Computed values

At the RPBE on rescaled r²SCAN geometries level, the Cl interstitial in titanium disilicide (TiSi2) (space group Cmcm) (p(HCl) = p(H2) = 1 bar, assuming no compound formation) (remark: not checked against measurements) shows a log10 of the chlorine solubility (atoms per host atom) at 100 °C of -98.3, a log10 of the chlorine solubility (atoms per host atom) at 400 °C of -57.0 and a log10 of the chlorine solubility (atoms per host atom) at 800 °C of -37.8.

At the PBEsol on rescaled r²SCAN geometries level, interstitial Cl in VN (space group P-6m2) (Cl takes a site of N and pushes that atom out, under 1 bar each of HCl and H2, if no compound forms) (remark: not checked against measurements; the lowest interstitial has a host atom off its site, which may take a high barrier to reach; in the undisturbed crystal it would dissolve less, bind to vacancies much more strongly and perhaps move faster; the small cell strains the interstitial, raising its energy) shows a log10 of the chlorine solubility (atoms per host atom) at 100 °C of -129.9, a log10 of the chlorine solubility (atoms per host atom) at 400 °C of -74.3 and a log10 of the chlorine solubility (atoms per host atom) at 800 °C of -48.5.

According to PBEsol on rescaled r²SCAN geometries, Cl trapped at a vacancy in Ti (space group P63/mmc) (vacancies in equilibrium, under 1 bar of Cl2, if no compound forms) (remark: not checked against measurements) has a log10 of the chlorine solubility (atoms per host atom) at 100 °C of -9.7, a log10 of the chlorine solubility (atoms per host atom) at 400 °C of -7.1 and a log10 of the chlorine solubility (atoms per host atom) at 800 °C of -5.8.